- Zr2Ni2Ag (P4/mbm): PBEsol+DMFT largest long-lived d-shell local moment in the paramagnetic state 0.038 Bohr magnetons, largest equal-time local magnetic moment of any d shell 1.033 Bohr magnetons, m*/m_band 1.070
- calcium metagermanate perovskite (Pnma), substitutional As on the Ge site (As_Ge), on 1 of 8 sublattice sites: DFT-PBEsol calculated widest band gap in the vicinity of the Fermi level 1.872 eV, calculated ε(lowest unoccupied) − ε(highest occupied) 0.000 eV
- BeZn3Te4(1 0 0) slab (I-42m), film thickness 8.9 Å: DFT-HSE06 E_vac − E_CBM 4.30 eV
- Sc4Rh2PtGa (R-3m), neutral Ga vacancy (V_Ga), cell size N_atoms = 32: DFT-r2SCAN density of states N(E) averaged over approximately EF ± 0.4 eV 0.511 states/eV per atom
- PdHg(0 0 1) slab (P213), film thickness 10.4 Å: DFT-PBEsol work function 4.73 eV
- WNiSi (Pnma): DFT-HSE06 calculated VBM–CBM gap 0.00 eV
- La3Cu4P4O2 (I4/mmm): N12 (remark: doubtful) density of states N(E) averaged over approximately EF ± 0.4 eV 0.266 states/eV per atom
- RuSbS (P21): DFT-PBEsol (remark: doubtful) effective mass of electrons 0.94 m_0
- ScHf4Rh5(1 0 1) slab (P4/mmm), film thickness 12.6 Å: DFT-PBEsol surface formation energy 2.36 J m-2
- La6Sn2NO (Fm-3m), substitutional F on the O site (F_O), on 1 of 4 sublattice sites: SOGGA (remark: doubtful: it includes the strain energy of another functional's geometry) substitutional energy 0.87 eV
- B3 magnesium selenide, substitutional Rh on the Mg site (Rh_Mg), 12.5% Rh doping: DFT (LDA) (remark: doubtful: the moment doesn't fit the electron count, so bands are partly filled on this k-mesh) total spin magnetic moment of the cell 1.449 Bohr magnetons, max. atomic spin moment ms 0.863 Bohr magnetons
- EuRu2As2(1 0 1) slab (I4/mmm), film thickness 11.6 Å: DFT-r2SCAN work function 4.60 eV
- Sc2ZrCo3(1 1 0) slab (P4/mmm), film thickness 8.8 Å: DFT-PBEsol calculated VBM–CBM gap 0.00 eV
- Ta5Sn, film with its surfaces parallel to the (010) planes, ~14 Å thick ({110} of the parent cubic lattice), outermost Ta replaced by Nb: DFT-PBEsol density of states N(E) averaged over approximately EF ± 0.2 eV 1.056 states/eV per atom
- Mg4IrZn (I4/m), substitutional Ag on the Ir site (Ag_Ir), on 1 of 10 sublattice sites: optB88-vdW (remark: doubtful: it includes the strain energy of another functional's geometry) substitutional energy 0.78 eV
- RhNi4Al5(1 1 0) slab (P4/mmm), film thickness 4.1 Å: r2SCAN+rVV10 (remark: doubtful: it includes the strain energy of another functional's geometry) surface formation energy 2.10 J m-2
- NiCu3 (I4/mmm): DFT-PBEsol density of states N(E) averaged over approximately EF ± 0.4 eV 0.612 states/eV per atom
- Pu2O2ICl (P4mm): DFT-r2SCAN (remark: doubtful: the cell isn't fully relaxed) total magnetic moment per atom 1.67 μB/atom
- fergusonite yttrium orthovanadate, substitutional Pb on the vanadium site (Pb_V), on 1 of 4 sublattice sites: DFT-PBEsol (remark: doubtful: it relaxed to a cell whose proportions differ from the given one's by over 8%) calculated widest band gap in the vicinity of the Fermi level 2.566 eV, calculated ε(lowest unoccupied) − ε(highest occupied) 0.000 eV [experimental value: undoped YVO4 (I41/amd): band gap = 3.7 eV (host lattice of activated phosphor)]
- BaCrS3(10-10) slab (P63/mmc), film thickness 22.8 Å: DFT-r2SCAN (remark: doubtful: it includes the strain energy of another functional's geometry) surface formation energy 0.29 J m-2
- PdNi3 (R-3m), (10-10) surface, 5.2 Å film: EAM (force field) surface formation energy 1.79 J m-2
- LaNi6Cu6 (C2/m), substitutional Au on the Ni site (Au_Ni) (12-fold site), on 1 of 12 sublattice sites: DFT-PBEsol substitutional energy -0.21 eV
- YZr3C2S2 (P3m1): PET-MAD-S 1.6 (machine-learned potential) bulk modulus K 138 GPa
- CdCl2-type cobalt chloride (R-3m), isolated sheet, layer count 2: r2SCAN+SOC max. atomic spin moment ms 2.626 Bohr magnetons, largest single-atom μ_orb (magnitude) 0.084 Bohr magnetons
- Ta2NbMo3(1 1 0) slab (P4/mmm), film thickness 6.8 Å: DFT-HSE06 calculated VBM–CBM gap 0.00 eV
- Sc3Au2Cu(1 1 0) slab (P4/mmm), film thickness 11.7 Å: DFT-HSE06 density of states N(E) averaged over approximately EF ± 0.2 eV 0.548 states/eV per atom
- chalcopyrite AgAlS2 (I-42d), Ru substituting for Al, 1 in 10: DFT-HSE06 calculated widest band gap in the vicinity of the Fermi level 1.170 eV, calculated ε(lowest unoccupied) − ε(highest occupied) 1.170 eV, total spin magnetic moment of the cell 1 Bohr magnetons, max. atomic spin moment ms 0.639 Bohr magnetons [experimental value: undoped AgAlS2 (chalcopyrite, I-42d): band gap = 3.13 eV]
- RbKSe5(0 1 0) slab (Cm), film thickness 12.6 Å: HISS calculated VBM–CBM gap 1.90 eV
- Cu6Pd2Sn3 (C2/m): DFT-HSE06 density of states N(E) averaged over approximately EF ± 0.4 eV 0.244 states/eV per atom, excess enthalpy over a mechanical mixture of C2/m Pd8Sn3 and C2/m Cu8Sn3 -49.80 meV per atom
- CsAlH2 (Cmcm), (100) surface, 5.9 Å film: DFT-HSE06 ionization energy 1.97 eV
- Mg3Zn2In(1 1 0) slab (P4/mmm), film thickness 6.9 Å: HISS (remark: doubtful: the cells may differ in a second way, such as a distortion that only some of them made, so their differences needn't come from the stated change) work function 4.02 eV
- Pd2InSb (P21/c): r2SCAN+SOC (remark: doubtful: it includes the strain energy of another functional's geometry) ΔEf -0.50 eV atom⁻¹